r2SCAN+D3(BJ) gives C10H4Br4N2 [No. 9] (at p = 4 GPa) a lowest q = 0 optical phonon frequency ν_opt (minus sign if imaginary) of 48.47 cm^-1.
SevenNet-l3i5 (machine-learned potential) gives Nb5W4Co [No. 123] a lowest q = 0 optical phonon frequency ν_opt (minus sign if imaginary) of 41.06 cm^-1.
DFT (PBEsol) gives LiH3N3C3Se3Cl [No. 160] a lowest q = 0 optical phonon frequency ν_opt (minus sign if imaginary) of -68.60 cm^-1.
DFT (PBEsol) predicts that InAlPBi [No. 156] has a lowest q = 0 optical phonon frequency ν_opt (minus sign if imaginary) of 34.73 cm^-1.
r2SCAN meta-GGA gives YPtSn [No. 216] a lowest q = 0 optical phonon frequency ν_opt (minus sign if imaginary) of 105.0 cm^-1.
PET-OMAD-S (machine-learned potential) gives HgGeTe [No. 31] a lowest q = 0 optical phonon frequency ν_opt (minus sign if imaginary) of 19.62 cm^-1.
r2SCAN meta-GGA gives Ti4N2O5 [I4cm] a lowest q = 0 optical phonon frequency ν_opt (minus sign if imaginary) of 70.29 cm^-1.
SevenNet-0 (machine-learned potential) predicts that Y2AsP [P4/mmm] has a lowest q = 0 optical phonon frequency ν_opt (minus sign if imaginary) of 85.09 cm^-1.
DFT (PBEsol) predicts that lanthanum zirconate [No. 4] has a lowest q = 0 optical phonon frequency ν_opt (minus sign if imaginary) of 50.27 cm^-1, an ε∞ (isotropic average) of 4.870 and a mean long-wavelength refractive index of 2.207.
MACE-MPA-0 (machine-learned potential) gives Sc4IrCoFe2 [No. 166] a lowest q = 0 optical phonon frequency ν_opt (minus sign if imaginary) of 105.7 cm^-1.
SevenNet-0 (machine-learned potential) predicts that BaFeSbO6 [P312] has a lowest q = 0 optical phonon frequency ν_opt (minus sign if imaginary) of 81.13 cm^-1.
r2SCAN meta-GGA predicts that Cd4S2SeTe [P3m1] (-2% uniaxial strain along [0001]) has a lowest q = 0 optical phonon frequency ν_opt (minus sign if imaginary) of 23.92 cm^-1.
PET-MAD-S 1.6 (machine-learned potential) predicts that K3AlF6 [I4/mmm] has a lowest q = 0 optical phonon frequency ν_opt (minus sign if imaginary) of -134.2 cm^-1.
HISS+SOC gives CsRbPtC2 [P3m1] a lowest q = 0 optical phonon frequency ν_opt (minus sign if imaginary) of 33.05 cm^-1.
SevenNet-0 (machine-learned potential) gives LuAuOS [No. 67] a lowest q = 0 optical phonon frequency ν_opt (minus sign if imaginary) of 12.11 cm^-1.
DFT-LDA predicts that GePbC [No. 109] has a lowest q = 0 optical phonon frequency ν_opt (minus sign if imaginary) of -70.74 cm^-1.
rev-vdW-DF2 predicts that HfSnSe4 [No. 164] (+2% (0001) biaxial strain) has a lowest q = 0 optical phonon frequency ν_opt (minus sign if imaginary) of 20.83 cm^-1.
PET-OMAD-S (machine-learned potential) gives Ge2Pb9C5 [No. 160] a lowest q = 0 optical phonon frequency ν_opt (minus sign if imaginary) of -69.37 cm^-1.
PBEsol0 gives Sc2Y2GaN5 [R-3m] a lowest q = 0 optical phonon frequency ν_opt (minus sign if imaginary) of 80.13 cm^-1.
HSE06 hybrid DFT predicts that Cs2CaZn2S4 [C2/m] has a lowest q = 0 optical phonon frequency ν_opt (minus sign if imaginary) of 42.45 cm^-1.
SevenNet-l3i5 (machine-learned potential) gives CoAu6In2 [C2/m] (remark: doubtful: it relaxed to a cell whose proportions differ from the given one's by over 8%) a lowest q = 0 optical phonon frequency ν_opt (minus sign if imaginary) of 29.94 cm^-1.
MACE-MPA-0 (machine-learned potential) predicts that ScBi2FeO6 [No. 148] has a lowest q = 0 optical phonon frequency ν_opt (minus sign if imaginary) of 97.94 cm^-1.
DFT (PBEsol) gives CsPdO6I [No. 149] a lowest q = 0 optical phonon frequency ν_opt (minus sign if imaginary) of 51.90 cm^-1, an ε∞ (isotropic average) of 4.416 and a mean long-wavelength refractive index of 2.102.
r2SCAN meta-GGA predicts that In2AsSb2P5 [I-4m2] has a lowest q = 0 optical phonon frequency ν_opt (minus sign if imaginary) of 31.22 cm^-1.
vdW-DF-cx gives Sn2PbCdS4 [No. 65] a lowest q = 0 optical phonon frequency ν_opt (minus sign if imaginary) of 45.44 cm^-1.
DFT (PBEsol) predicts that Mn2CoPt2Ni [No. 99] (remark: not the ground state) has a lowest q = 0 optical phonon frequency ν_opt (minus sign if imaginary) of 65.99 cm^-1.
PET-OMAD-S (machine-learned potential) predicts that Ga5Sb2AsTe3 [No. 25] has a lowest q = 0 optical phonon frequency ν_opt (minus sign if imaginary) of 30.84 cm^-1.
GFN1-xTB (tight binding) predicts that InGa4AlN6 [No. 143] has a lowest q = 0 optical phonon frequency ν_opt (minus sign if imaginary) of 87.87 cm^-1.
DFT (PBEsol) predicts that Mg3BN3 [P4/mmm] (+1.5% biaxial strain in the (100) plane, other dimensions held) has a lowest q = 0 optical phonon frequency ν_opt (minus sign if imaginary) of 144.4 cm^-1.
PET-OMat-S (machine-learned potential) gives Ni2PSb2Cl [No. 4] a lowest q = 0 optical phonon frequency ν_opt (minus sign if imaginary) of 43.93 cm^-1.
r2SCAN+D3(BJ) predicts that CH6F6N3As [R-3m] (at 6 GPa) has a lowest q = 0 optical phonon frequency ν_opt (minus sign if imaginary) of 94.41 cm^-1.
GFN1-xTB (tight binding) predicts that Pb5HgSe6 [C2/m] has a lowest q = 0 optical phonon frequency ν_opt (minus sign if imaginary) of 35.32 cm^-1.